crystal; symmetry; case; method; remark; result
clean Ni(111); -; ordered monolayer of the alcohol C10H5F17O (R-OH → RO* + ½ H2, R = 1H,1H,2H,2H-perfluorodecyl), 2.4 molecules per nm², 1 per cell; rev-vdW-DF2; "not checked against measurements; uncertain by about 0.2 μB"; adsorption-induced change in the spin magnetic moment of the ferromagnetic slab 0.0 μB per molecule
B–O bond cleavage in B(OH)2-OSi(OH)3 (a borosilicate glass cluster model) by HF in aqueous solution; -; 1 further explicit water, etchant at 1 mol/L, associative path; ωB97M-V/SMD//B3LYP-D4; "this method missed its lab check; the change with temperature is unreliable"; "Gibbs free energy of activation ΔG‡ at 80 °C for the greatest climb from the reactants or any previously reached minimum 75.8 kJ mol⁻¹; log10 k (Eyring, per bond, k in s⁻¹, 80 °C, 1 M etchant) 1.7"
AlN; -; Hf-Si pair (Hf_Al–Si_Al), charge -1, spin 1/2, about Cs symmetry, nucleus: Al with 4 N at 1.88 to 1.90 Å, 5.5 Å from the atom with the most spin, mean of 2 alike; DD-PBE0 on HSE06 geometries; -; "aluminum-27 nuclear quadrupole coupling eQV_zz/h 2.37 MHz; Voronoi atomic spin population ρ 0.003 electrons"
gaseous RhH(CO)2; -; name: dicarbonylhydridorhodium; binary-encounter-Bethe (BEB) theory on G0W0 levels//ωB97X-D3(BJ); not checked against measurements; "Maxwellian EII rate coefficient at kT_e = 2 eV 6.8e-16 m³/s; Maxwellian EII rate coefficient at kT_e = 3 eV 4.1e-15 m³/s; Maxwellian EII rate coefficient at kT_e = 5 eV 2.1e-14 m³/s; Maxwellian EII rate coefficient at kT_e = 10 eV 9.7e-14 m³/s"
diamond(111), with one H on each top C atom, after adsorbing 18.3 O per nm²; -; reaction H2O(g) → O(surface) + H2(g), 0.88 nm² cell; (RPA+rSE)@PBEsol//r2SCAN+rVV10; r2SCAN+rVV10 missed its lab check on metals; coverage-averaged reaction energy, 0 → this coverage 0.88 eV
CH3OH* on PhEt-covered Mo(321) (1.2 PhEt nm⁻²); -; 1.67 nm² cell, PhEt: ethylbenzene; RPBE//rev-vdW-DF2; the same calculation in rev-vdW-DF2 missed its lab check on clean surfaces; binding energy to the surface (negative if bound) -0.20 eV
HfSi2; Cmcm, orthorhombic; Cl on Si's site near Si on Hf's site; r2SCAN + defect scattering theory; not checked against measurements; "direction-averaged residual resistivity per atomic percent in the dilute limit 44.9 μΩ cm per at.%; residual resistivity increase per at.% of defects along [100], dilute limit 30.8 μΩ cm per at.%; residual resistivity increase per at.% of defects along [010], dilute limit 77.9 μΩ cm per at.%; dilute-limit defect resistivity per at.% for current along c 26.0 μΩ cm per at.%"
atomic I adsorbed on Al/Ir-terminated IrAl(110) precovered with 4.9 I per nm²; -; 1.02 nm² cell; r2SCAN+rVV10//rev-vdW-DF2; the same calculation in rev-vdW-DF2 missed its lab check on clean surfaces; "binding energy to the surface (negative if bound) -2.35 eV; shift in adsorption energy vs. the clean surface (positive if weaker) 0.73 eV"
Al(Me-amd)(CH3)2 adsorbed on Al/Cu-terminated θ-CuAl2(101); -; Me-amd: N,N'-dimethylacetamidinate; rev-vdW-DF2; -; "shortest Al–Cu bond length between adsorbate and surface 2.54 Å; shortest N–Al bond length between adsorbate and surface 1.92 Å; adsorbate Al–C bond length 1.99 Å; adsorbate Al–N bond length 1.99 Å; length of the longest C-N bond within the adsorbed species 1.47 Å; internal C-C bond length of the adsorbate 1.50 Å"
metal-ferroelectric-metal stack of (111)-oriented Pca2_1 Hf0.5Zr0.5O2 and Ir(111) electrodes at zero bias; -; 6 cation planes thick, ordered alloy, fcc Ir strained to fit the film, abrupt single-domain model, polarization counted from cubic fluorite, with 1/2 N added for each outermost cation at its top interface, polarized away from the top interface; r2SCAN+rVV10; the same calculation in HSE06 missed its lab check; "n-type SBH (polarization away from the interface) 2.83 eV; Schottky barrier for electrons ΦBn (P toward the contact) 2.33 eV; p-type Schottky barrier with polarisation pointing away from the interface 1.74 eV; hole barrier Φh at the interface with positive bound polarization charge 2.25 eV"
initially bare Si(111), with adatoms and rest atoms (2×2), after adsorbing 15.6 F per nm²; -; removal of one surface atom as SiF4(g), 1.53 nm² cell; r2SCAN+rVV10; "not checked against measurements; a rebuilt layer, which a real surface needn't reach; an upper bound"; lowest removal energy found among the sites, with any ligands supplied by the surface 2.16 eV
α-cristobalite SiO2(101) surface with 4.9 single silanol groups/nm²; -; "reaction O-SiH2Me* + NH3 → O-SiHMe(NH2)* + H2 (co-reactant's ligand exchange; following O-H* + SiH3Me → O-SiH2Me* + H2; the grafted Si is bonded to one O of the surface), 1.63 nm² cell"; RPBE//r2SCAN+rVV10; "r2SCAN+rVV10 missed its lab check on barriers; a higher saddle may lie on the way"; "transition-state energy above the adsorbed reactants 1.47 eV; saddle-point energy relative to the reactant asymptote 1.09 eV; transition-state energy relative to the adsorbed products 1.68 eV"
loss of one F atom from adsorbed RuF5 to the Ru(0001) surface, leaving RuF4* and F*, at a CO precoverage of 7.9 per nm²; -; 1.02 nm² cell; r2SCAN+rVV10//rev-vdW-DF2; the same calculation in rev-vdW-DF2 missed its lab check on clean surfaces' barriers; "activation barrier relative to the adsorbed reactant 0.09 eV; TS energy vs. gas-phase reactant -3.87 eV; ΔETS relative to the clean surface (gas-phase reference for both) 0.64 eV"
the gas-phase ligand exchange Pt(CH3)3Cp + GeH4 → PtH(CH3)2Cp + GeH3CH3; -; -; r2SCAN-D4//ωB97X-D3(BJ); "not checked against measurements; part of the path wasn't followed, so the barrier may be higher"; singlet TS enthalpy relative to isolated reactants (T = 298 K) 123.3 kJ mol⁻¹
amorphous indium gallium oxide with an atomic In:Ga ratio of 3:1; -; Ga atom (bonded to 4 O at 1.82 to 1.89 Å) (the lower in coupling of 2 such), defect-free, quenched sample 6; r2SCAN with semicore states; "such values missed their lab check; a learned potential made the glass"; NQCC C_Q for Ga-71 14.3 MHz
the gas-phase reaction Cu(acac)(CNMe) → Cu(acac) + CNMe; -; CNMe: methyl isocyanide, acac: acetylacetonato; a collision-limit estimate on r2SCAN-D4//PBE0-D3(BJ); not checked against measurements; "common logarithm of an upper bound on the high-pressure-limit rate constant in s⁻¹ at 200 °C -6.3; common logarithm of an upper bound on the high-pressure-limit rate constant in s⁻¹ at 300 °C -2.2; common logarithm of an upper bound on the high-pressure-limit rate constant in s⁻¹ at 400 °C 0.7"
bare Cu(111); -; reaction TaCl5 → TaCl4* + Cl* (dissociative adsorption), 0.88 nm² cell; RPBE//r2SCAN+rVV10; not checked against measurements; "pre-reaction adsorption energy, negative when bound 0.91 eV; reaction energy ΔE, separated reactants → product 0.81 eV; best-site reaction energy, separated reactants to product (best of the sites found) 0.64 eV"
In-Ga-Zn oxide (amorphous, 4:2:3 metal atomic ratio); -; "O atom (bonded to 2 In and 2 Zn; 3.15 Å from the defect) at an O vacancy holding one H (charge -1; as H on metal; the missing O was bonded to 3 In and 1 Zn; nearest metals In at 2.0 Å, In at 2.0 Å, Zn at 2.3 Å, In at 2.7 Å and Zn at 3.2 Å)"; LAK on r2SCAN geometries; "such values missed their lab check; a learned potential made the glass; it may ionize in a larger cell; metals trap two of the electrons, and in HSE06 such forms are almost never as stable as charge +1"; C_Q (e²qQ/h) of ¹⁷O 2.07 MHz
aqueous conversion of [Ti(C2H3O3)(OH)(H2O)4]²⁺ (octahedral, singlet, ligand bound by 1 alcohol O, protonated at carboxyl O) to [TiO(C2H4O3)(H2O)4]²⁺ (octahedral, singlet, ligand bound by 1 carboxyl O, protonated at alcohol O and carboxyl O); -; "balanced by liquid water; ligand, in any protonation state: glycolate"; r2SCAN-D4/SMD//B3LYP-D4 with no outer waters; not checked against measurements; standard Gibbs free energy change at 25 °C 24.0 kJ mol⁻¹
isolated S adatom on the clean (010) surface of NiSi (space group Pnma, shortest axis b); -; -; rev-vdW-DF2; "the same calculation in r2SCAN+rVV10 missed its lab check on barriers; probably depends on the cell's size; the thin slab distorts; the surface is metastable, as it has a lower form"; "lowest-barrier direction's hop activation energy 0.625 eV; second-lowest directional hopping barrier for surface diffusion 1.317 eV"
a-HfO2/1L-MoS2 heterostructure; -; "O atom (bonded to 3 Hf at 2.02 to 2.07 Å; 5.0 Å from the defect's centre; 4.8 Å into the amorphous HfO2 from the other interface) at an O vacancy (charge 0; 4.2 Å into the amorphous HfO2 from the interface) in a stack"; HSE06 ΔSCF on HSE06+D3(BJ) geometries; "atoms' shifts narrowly missed their lab check; one small model of the interface"; ΔEB(O 1s) referenced to the average line position inside the a-HfO2 layer without the defect 0.28 eV
bare, unpassivated (101) surface of the anatase polymorph of TiO2; -; "surface Ti atom (bonded to 5 O, and to O of the adsorbate; 0.8 Å below the adsorbate-free surface's top heavy atom) beside intact adsorbed O3, coverage 0.86 per nm²"; PBEsol ΔSCF on r2SCAN+rVV10 geometries; "its calibration, in a metal, may not carry over; less sure for a transition metal in a compound"; Ti 2p3/2 BE (vs. E_vac of the adsorbate-free surface, one-point calibration to experiment) 462.94 eV
Cr adatom at a close-packed Ag(100) step; -; -; transition-state theory on RPBE with r2SCAN+rVV10's prefactor; the same calculation in r2SCAN+rVV10 missed its lab check on barriers; "edge-diffusion jump rate per path along the base of the step at 25 °C 9e+07 s⁻¹; edge-diffusion jump rate per path along the base of the step at 100 °C 7.4e+08 s⁻¹; edge-diffusion jump rate per path along the base of the step at 250 °C 8.2e+09 s⁻¹; edge-diffusion jump rate per path along the base of the step at 400 °C 3.1e+10 s⁻¹"
GaP; -; Mn at an interstitial site (Mn_i), in the growth that favours it most, with chemical potentials relative to the elements of -0.48 eV for Mn; r2SCAN with HSE06 band edges; "a lower state may be missing; not checked against measurements"; "formation energy (charge +2, Fermi level at VBM) 0.33 eV; formation energy (charge +1, Fermi level at VBM) 1.41 eV; formation energy (charge 0, Fermi level at VBM) 3.05 eV; formation energy (charge -1, Fermi level at VBM) 5.32 eV; E_form (EF at midgap) 2.54 eV"
reactant complex of the gas-phase protolysis ScCp2Cl + HCOOH → Sc(HCOO)Cp2 + HCl; -; singlet; ωB97M-V//ωB97X-D3(BJ); not checked against measurements; relative enthalpy at 298 K (vs. separated reactants) -110.4 kJ mol⁻¹
F interstitial defect in amorphous Ga2O3; -; charge -1, as a fluoride ion, with F bonded to Ga at 1.86 Å, Ga at 1.99 Å; r²SCAN; a learned potential made the glass; "harmonic wavenumber of the highest localised defect vibration (host immobilised) 495 cm-1; Bader charge of that F -0.78 e"
F transfer to the surface (MoF6* → MoF5* + F*) on the Si-terminated (112) slab of tetragonal MoSi2 with a preadsorbed Cl layer of 6.5 atoms nm⁻²; -; 1.24 nm² cell; harmonic transition-state theory on optB88-vdW//rev-vdW-DF2; "the same calculation in rev-vdW-DF2 missed its lab check on clean surfaces' barriers; the surface itself rearranges; the layer rearranges into a higher form than its reference, and a lower one may exist; may include a further rebuilding of the surface; may be too fast, as any rise to the separated fragments isn't counted"; "lg(k_fwd/s⁻¹) at 200 °C 10.1; lg(k_fwd/s⁻¹) at 300 °C 10.5; lg(k_fwd/s⁻¹) at 400 °C 10.7"
cubic Y2O3; Ia-3; Zn on Y's site, on the Y site with 6 O neighbours at a mean 2.28 Å, net spin 2 μB at charge +1 and 1 μB at charge 0; HSE; the same atoms are lower as another defect; "charge-state transition level (+/0) referenced to the VBM 0.82 eV; charge-state transition level (+/0) under the CBM 4.84 eV"
the reaction CHCCHCHCHCCH* → CHCCHCHCHCC* + H* on Rh(100); -; -; harmonic transition-state theory on r2SCAN+rVV10//rev-vdW-DF2; the same calculation in rev-vdW-DF2 missed its lab check on barriers; "lg(k_fwd/s⁻¹) at 200 °C 5.6; lg(k_fwd/s⁻¹) at 300 °C 6.9; lg(k_fwd/s⁻¹) at 400 °C 7.9; log10 of the reverse rate coefficient in s⁻¹ per surface site at 300 °C, for unit coverages of the reacting species 6.7"
monoclinic ZrO2; P21/c, monoclinic; Zr self-interstitial (Zr_i), net spin 1 μB at charge +3 and 0 μB at charge +2; r²SCAN; "the host also self-traps holes; such energies were too low in their lab check"; "vertical emission energy for radiative hole capture at charge state +2 2.11 eV; vertical valence-band-to-defect transition energy, initial charge +3 3.50 eV"
clean Pd(111); -; "In atom (in CH3In; bonded to C, and to 3 Pd of the surface) of reacted InMe3 (split into CH3In (on Pd) and 2 × CH3 (on Pd)), coverage 0.95 per nm²"; RPBE ΔSCF on r2SCAN+rVV10 geometries; "not checked against measurements; other products may be lower"; work-function-corrected In 3d5/2 core-level shift relative to In bonded to 3 C in gaseous InMe3 (adsorbate-free surface Φ added) -1.47 eV
In-Ga-Zn oxide (amorphous, 5:1:6 metal atomic ratio); -; "In atom (bonded to 6 O; 3.63 Å from the defect) at an O vacancy (charge +2; the missing O was bonded to 1 In and 2 Zn; nearest metals In at 2.2 Å, Zn at 2.7 Å, Zn at 2.8 Å, Zn at 2.8 Å and Zn at 3.0 Å)"; r²SCAN; "such values missed their lab check, which had only other elements; a learned potential made the glass; includes a lasting rearrangement of the glass"; "¹¹⁵In quadrupolar coupling constant C_Q 125 MHz; quadrupolar asymmetry parameter ηQ 0.87"